Calculated properties

Crystal	Space group	Case	experiment	Method	Remark	Result
rhombohedral Cu3 S1 Se3 V1	R3m	-	-	r²SCAN	-	volume per atom 21.1 Å³ per atom
monoclinic Lu1 O4 Y1	Cm	-	-	PET-OMat-S+D3(BJ) (machine-learned potential)	-	volume per atom 12.4 Å³ per atom
monoclinic Al2 Ga3 N4 P1	Cm	-	-	r²SCAN	-	ΔHf -0.84 eV/atom
cubic AlP	-	+2% uniaxial strain along [110]	unstrained AlP (zincblende, F-43m): zone-centre TO phonon 54.5 meV	r²SCAN	without LO-TO splitting	highest Γ-point phonon frequency 439 cm^-1
tetragonal I3 Pb1 Rb1	I4/mcm	-	-	PBEsol	-	hole effective mass mh* harmonically averaged over directions 0.205 m_0
tetragonal Co2 Fe1 N1 Pd1	P4/mmm	-	-	PBEsol	without LO-TO splitting	highest Γ-point phonon frequency 618 cm^-1
L12 VIr3	-	+3% uniaxial strain along [001]	-	PBEsol	without LO-TO splitting	highest Γ-point phonon frequency 185 cm^-1
Ba3PtO4	I4/mmm	-	-	HISS	-	volume per atom 18.0 Å³ per atom
trigonal Br6 Cs1 Hg1 In1	P312	on the lattice of CsHgInCl6	-	HSE06+BSE	-	binding energy of the first direct exciton 0.943 eV; lowest optically allowed excitonic transition energy 2.740 eV; refractive index at 589 nm including excitonic effects 2.112
L10 IrMn	P4/mmm	+5.4% shear strain between [110] and [001]	-	r2SCAN+SOC	-	magnetization M 0.01 μB/atom
CuC2N3	Cmcm	-1% biaxial strain in the (001) plane	-	r2SCAN+D3(BJ)	-	volume per atom 12.6 Å³ per atom
rhombohedral ordered Ga0.8Al0.2N	R3m	-	-	r²SCAN	-	volume per atom 11.2 Å³ per atom
orthorhombic As4 Ga5 In1 N1 P1	Pmm2	-	-	PBEsol	-	ΔHf -0.26 eV/atom
monoclinic Ag3 Au1 Pd6 Sn2	Cm	-	-	PBEsol	-	volume per atom 16.1 Å³ per atom
trigonal Al1 As1 In2 P2	P3m1	+1% biaxial strain in the (0001) plane	-	PBEsol	-	E(ε) − E(0) 2.160 meV/atom; mean in-plane stress (negative in compression) 1.400 GPa
Re2SSe3	P-3m1	-	-	r²SCAN	-	near-Fermi-level density of states (DOS, window half-width ≈ 0.4 eV) 0.628 states/eV per atom